First-principles data

rhombohedral HgB$_2$S$_4$ (R$\bar{3}$, rhombohedral) by the RPA on the volume (on PBEsol's orbitals) → V$_0$ (RPA) 24.41 Å^3/atom
orthorhombic LiPdSn$_2$Bi$_2$ (F222, orthorhombic) by DFT-PBE → mass density 8.98 g/cm³, ΔE vs. competing phases 87 meV per atom, E$_{coh}$ per atom 3.02 eV atom⁻¹, density of states at the Fermi level 0.48 per eV per atom